Formula; Space group; System; Theory; Result
Nb1 W1; P4/nmm; -; HSE06; DOS within ~0.4 eV of EF 0.575 states/eV per atom
Ag3 Al4 Ba2 Sn1; C222; substitutional In on the Al site (site 3 of 3), 1-in-12 replacement; PBEsol; DOS within ~0.4 eV of EF 0.539 states/eV per atom
CaB2NbO6; R-3; neutral B interstitial, 40-atom cell; PBEsol; DOS within ~0.4 eV of EF 0.375 states/eV per atom
FeCoNiAl; F-43m; Ir substituting for Co, 1 in 8; HSE12s; "DOS within ~0.4 eV of EF 0.119 states/eV per atom; electron spin polarization in an energy window around EF 70.18 %; net spin magnetization integrated over the cell 48 μB; largest on-site spin moment 3.683 μB"
Y6AuAg5; P2/m; -; r²SCAN+rVV10; DOS within ~0.4 eV of EF 0.635 states/eV per atom
Hf2 Se10 Sn2 Ta1; C2/m; -; r²SCAN+D3(BJ); DOS within ~0.4 eV of EF 0.174 states/eV per atom
Ag1 Lu1 Sn1; P-62m; -; MS-B86bl; DOS within ~0.4 eV of EF 0.185 states/eV per atom
Hf3ZrSe3Te5; P3m1; Cl substituting for Te (site 1 of 5), 1 in 20; optB88-vdW; DOS within ~0.4 eV of EF 0.267 states/eV per atom